First-principles data

## L21 AlFeCo2, +2.4% equibiaxial strain in (110), other strain components zero
r²SCAN results
net magnetization: 1.27 μB/atom
lab value: unstrained AlFeCo2 (L2_1, Fm-3m): saturation moment per atom = 1.23 μB

## BiAu5O5 (No. 12)
PBEsol results
formation energy: 0.02 eV per atom

## Pt3SnSe8 (No. 164)
rev-vdW-DF2 results
mean atomic volume: 22.0 Å^3/atom

## GaAl4Zn3 (No. 166), +2.4% shear, axes [1-100] and [11-20]
vdW-DF3-opt2 results
calculated energy band gap: 0.00 eV

## Li2Ba2AsBi (Ama2)
HSE06 results
calculated energy band gap: 1.20 eV

## NiCo5S8 (No. 216)
LDA results
DOS near EF (about ±0.4 eV): 0.635 states/eV per atom

## IrLiGe2O6 (No. 146)
HSE06 results
formation energy: -1.41 eV per atom

## Fe5VS8 (No. 6)
LAK results
calculated energy band gap: 0.00 eV

## Mn2YP2 (No. 139)
MACE-MPA-0 (machine-learned potential) results
GH: 78.18 GPa
isotropic Young's modulus in the Voigt–Reuss–Hill (VRH) scheme: 197.9 GPa
elastic constant C11: 256.8 GPa
elastic constant C12: 101.0 GPa
elastic constant C13: 97.95 GPa
elastic constant C33: 180.4 GPa

## C15 Ni2Pu (No. 227)
PBEsol results
remark: doubtful
DOS near EF (about ±0.2 eV): 2.343 states/eV per atom

## Ti4TaC5 (I4/m), on the lattice of Zr4TaC5
BEEF-vdW results
DOS near EF (about ±0.2 eV): 0.282 states/eV per atom

## Ni4CuIn5 (P3m1)
PBEsol results
mean atomic volume: 16.5 Å^3/atom

## CdMnS2 (No. 115), with the lattice vectors of MnCoS2
vdW-DF-cx results
net magnetization: 1.05 μB/atom

## ZrPbSi2O7 (No. 5)
MS2 results
remark: doubtful
directional harmonic mean hole mass ⟨1/mh*⟩⁻¹: 1.868 m_0

## Au2Pt9Mn (No. 123), -1.5% (100) biaxial strain
optB88-vdW results
DOS near EF (about ±0.4 eV): 0.933 states/eV per atom
spin polarization ratio near the Fermi energy: 7.29 %
maximum spin magnetic moment on a single atom: 3.618 Bohr magnetons

## NiHf3P (No. 63)
BEEF-vdW results
DOS near EF (about ±0.2 eV): 0.497 states/eV per atom

## TiC (No. 187)
PBEsol+DMFT results
maximum long-time d-shell magnetic moment in the paramagnetic phase: 0.028 Bohr magnetons
maximum instantaneous local moment of a d shell: 1.508 Bohr magnetons
quasiparticle mass renormalisation: 1.056

## RbLiZnTe2 (I-4m2)
r²SCAN results
calculated smallest direct gap: 2.045 eV

## Cu8Ag (No. 139)
LDA results
DOS near EF (about ±0.2 eV): 0.276 states/eV per atom

## Pb2ReMnNd2 (No. 115)
PBEsol results
mean atomic volume: 24.2 Å^3/atom

## CsK2TlCl4 (P2/m)
SCAN results
mean atomic volume: 33.9 Å^3/atom

## ZrPd2NiSi4 (Pm), +1.5% biaxial strain in the (100) plane
MS-B86bl results
DOS near EF (about ±0.2 eV): 0.379 states/eV per atom

## In8RhLa2 (No. 123), +2.25% shear, axes [001] and [110]
PBEsol results
DOS near EF (about ±0.4 eV): 0.416 states/eV per atom
strain energy: 1.496 meV atom⁻¹
shear stress component: 0.876 GPa

## Cu5Al (No. 10)
vdW-DF2 results
DOS near EF (about ±0.2 eV): 0.297 states/eV per atom